First-principles data

At the HSE06 ΔSCF on r2SCAN+rVV10 geometries level, a surface Si atom (bonded to 4 O, and to N of the adsorbate; 3.0 Å below the adsorbate-free surface's top heavy atom) beside intact adsorbed (3-aminopropyl)triethoxysilane on amorphous SiO2 surface at a coverage of 4.1 F atoms per nm² (coverage 0.69 per nm²) (remark: its lab check passed, but had no case like this; one small patch, and a learned potential made the glass; the surface is metastable, as it has a lower form) shows a Si 2p3/2 binding energy (referenced to the vacuum level of the adsorbate-free surface, calibrated to one measured line) of 109.35 eV and a binding energy offset of the silicon 2p3/2 photoemission peak from the substrate's own peak of -0.22 eV.
At the PBEsol ΔSCF on r2SCAN+rVV10 geometries level, a Si atom (bonded to 3 Cl, and to N of the surface) of intact adsorbed Si2Cl6 on distorted cubic TaN(100) without adsorbates (coverage 0.65 per nm²) (remark: its lab check passed, but had no case like this; the thin slab distorts; the surface is metastable, as it has a lower form; partly dissociated, with a bond stretched by over 18%; the slab is probably too thin, so it may be 0.4 eV off) shows a Si 2p3/2 binding energy (referenced to the Fermi level, calibrated to one measured line) of 101.01 eV.
At the PBEsol ΔSCF on r2SCAN+rVV10 geometries level, a surface Si atom (bonded to Si and 4 Ti, and to Hf of the adsorbate; 0.2 Å below the adsorbate-free surface's top heavy atom) beside intact adsorbed HfCp(NMe2)3 on bare TiSi2 (001) substrate (C54 phase) (coverage 0.64 per nm²) (remark: its lab check passed, but had no case like this; the thin slab distorts; the surface is metastable, as it has a lower form; partly dissociated, with a bond stretched by over 18%; at best metastable, as a reacted form is lower) shows a Si 2p3/2 binding energy (referenced to the Fermi level, calibrated to one measured line) of 99.28 eV and a binding energy offset of the silicon 2p3/2 photoemission peak from the substrate's own peak of 0.12 eV.
At the HSE06 ΔSCF on r2SCAN+rVV10 geometries level, a surface Si atom (bonded to 4 N; 0.6 Å below the adsorbate-free surface's top heavy atom) beside reacted MoF6 (split into F3Mo (on N) and 3 × F (on Si)) on clean β-Si3N4(0001) slab (coverage 0.67 per nm²) (remark: its lab check passed, but had no case like this; the surface is metastable, as it has a lower form; other products may be lower) shows a Si 2p3/2 binding energy (referenced to the vacuum level of the adsorbate-free surface, calibrated to one measured line) of 107.83 eV and a binding energy offset of the silicon 2p3/2 photoemission peak from the substrate's own peak of 1.02 eV.
According to PBEsol ΔSCF on r2SCAN+rVV10 geometries, a Si atom (in C3H9Si; bonded to 3 C, and to O of the surface) of reacted SiMe3Cl (split into C3H9Si (on O) and Cl (on Pt)) on Pt(111), with a quarter layer of O in fcc hollows (2×2) (coverage 0.94 per nm²) (remark: its lab check passed, but had no case like this; other products may be lower) has a Si 2p3/2 binding energy (referenced to the Fermi level, calibrated to one measured line) of 99.98 eV.
At the PBEsol ΔSCF on r2SCAN+rVV10 geometries level, a surface Si atom (bonded to O and 2 Si, and to C of the adsorbate; 1.4 Å below the adsorbate-free surface's top heavy atom) beside reacted NiCp2 (inserted into a surface Si-Si bond) on Si(100)-(2×1), with one OH and one H on each dimer, and every OH on the same side of the row (coverage 0.85 per nm²) (remark: its lab check passed, but had no case like this; the surface is metastable, as it has a lower form; other products may be lower) shows a Si 2p3/2 binding energy (referenced to the vacuum level of the adsorbate-free surface, calibrated to one measured line) of 104.62 eV and a binding energy offset of the silicon 2p3/2 photoemission peak from the substrate's own peak of 0.91 eV.
According to HSE06 ΔSCF on r2SCAN+rVV10 geometries, a Si atom (in C3H9Si; bonded to 3 C, and to O of the surface) of reacted SiMe3Cl (split into C3H9Si (on O) and Cl (on Y)) on fluorinated bixbyite-type Y2O3(111) with 3.1 F atoms/nm² in bridge sites (coverage 0.52 per nm²) (remark: its lab check passed, but had no case like this; other products may be lower) has a Si 2p3/2 binding energy (referenced to the vacuum level of the adsorbate-free surface, calibrated to one measured line) of 105.91 eV.
At the PBEsol ΔSCF on r2SCAN+rVV10 geometries level, a surface Si atom (bonded to H, Si and Ge, and to S of the adsorbate; 0.1 Å above the adsorbate-free surface's top heavy atom) beside adsorbed atomic S on H-terminated Si0.5Ge0.5(100)-(2×1) (one H per dimer atom) (coverage 0.82 per nm²) (remark: its lab check passed, but had no case like this; one random arrangement of the alloy; a bond of the surface opens) shows a Si 2p3/2 binding energy (referenced to the vacuum level of the adsorbate-free surface, calibrated to one measured line) of 104.69 eV and a binding energy offset of the silicon 2p3/2 photoemission peak from the substrate's own peak of 0.61 eV.
According to r2SCAN ΔSCF on r2SCAN+rVV10 geometries, a Si atom (in a molecule with no bond to the surface; bonded to 3 O and C) of intact adsorbed SiPh(OMe)3 on hydroxyl-terminated α-Al2O3(0001) at a bridging OH coverage of 15.3 nm⁻² (coverage 0.73 per nm²) (remark: its lab check passed, but had no case like this) has a Si 2p3/2 binding energy (referenced to the vacuum level of the adsorbate-free surface, calibrated to one measured line) of 106.96 eV.
At the HSE06 ΔSCF on r2SCAN+rVV10 geometries level, a Si atom (bonded to H and 3 Cl, and to O of the surface) of intact adsorbed SiHCl3 on hydroxylated (001) face of anatase-phase TiO2 bearing 4.7 terminal OH groups per square nanometer (coverage 0.78 per nm²) (remark: its lab check passed, but had no case like this; the real surface's full reconstruction is left out) shows a Si 2p3/2 binding energy (referenced to the vacuum level of the adsorbate-free surface, calibrated to one measured line) of 108.25 eV.
According to r2SCAN ΔSCF on r2SCAN+rVV10 geometries, a Si atom (in C4H13N2Si; bonded to H and 2 N, and to O of the surface) of the adsorbed product of the step SiH(NMe2)3 → SiH(NMe2)2* + NMe2* on HfO2(-111) (monoclinic, clean surface) (coverage 0.76 per nm²) (remark: its lab check passed, but had no case like this; the product may have lower forms) has a Si 2p3/2 binding energy (referenced to the vacuum level of the adsorbate-free surface, calibrated to one measured line) of 107.53 eV.
At the HSE06 ΔSCF on r2SCAN+rVV10 geometries level, a Si atom (in C3H9Si; bonded to 3 C, and to O of the surface) of reacted SiHMe3 (split into C3H9Si (on O) and H (on La)) on clean hexagonal La2O3(0001) (coverage 0.83 per nm²) (remark: its lab check passed, but had no case like this; other products may be lower; a little less sure, as it converged slowly) shows a Si 2p3/2 binding energy (referenced to the vacuum level of the adsorbate-free surface, calibrated to one measured line) of 105.49 eV.
According to HSE06 ΔSCF on r2SCAN+rVV10 geometries, a Si atom (in Cl5Si2; bonded to 3 Cl and Si) of the adsorbed product of the step O-H* + Si2Cl6 → O-Si(SiCl3)Cl2* + HCl (SiCl3 = trichlorosilyl) on hydroxylated rutile SnO2(110), 4.7 OH_t and 4.7 OH_b per nm² (coverage 0.78 per nm²) (remark: its lab check passed, but had no case like this; the product may have lower forms) has a Si 2p3/2 binding energy (referenced to the vacuum level of the adsorbate-free surface, calibrated to one measured line) of 108.09 eV.